Simulation summary

| Formula | Symmetry | Case | Theory | Remark | Result |
|---|---|---|---|---|---|
| non-crystalline Ga₂O₃ | - | Ga atom (bonded to 4 O at 1.83 to 1.88 Å) (the lower in coupling of 2 such), defect-free, quenched sample 6 | HSE06 on r2SCAN geometries | such values missed their lab check; a learned potential made the glass | quadrupole coupling C_Q of ⁷¹Ga 8.5 MHz |
| a regular O atom near the interface of Si4O5N2 on Si(001) | - | 0.6 Å into the Si from interface 2, total charge +1, reaction: H in a bond of the channel → H on the interface's O | r²SCAN | one path at one site in one model; an end point may not be fully relaxed; the reactants have a lower arrangement; only H's modes are counted; not checked against measurements | zero-point correction to the forward barrier (with hydrogen) -0.091 eV; zero-point correction to the forward barrier (with deuterium) -0.064 eV; zero-point correction to the reverse barrier (with hydrogen) -0.168 eV; zero-point correction to the reverse barrier (with deuterium) -0.119 eV; zero-point correction to the reaction energy (with hydrogen) 0.076 eV; zero-point correction to the reaction energy (with deuterium) 0.054 eV |
| initial complex of SnH₃(CH₃) with BH₃ on the gas-phase ligand-exchange pathway to SnH₄ + BH₂CH₃ | - | singlet | PBE0-D3(BJ)//ωB97X-D3(BJ) | not checked against measurements | enthalpy at 298 K relative to the separated reactants -78.9 kJ/mol |
| α-quartz SiO2 | P3221 | B on Si's site next to interstitial K, charge +1, spin 1/2, about C1 symmetry, nucleus: O with 2 Si at 1.60 to 1.62 Å, 2.48 Å from the atom with the most spin | PBEsol on HSE06 geometries | - | isotropic ¹⁷O hyperfine coupling a -9.30 MHz; axial ¹⁷O hyperfine coupling b (A∥ = a + 2b) -18.3 MHz; quadrupole coupling eQVzz/h of ¹⁷O -4.22 MHz; net spin on the atom (in its Voronoi cell) 0.107 electrons |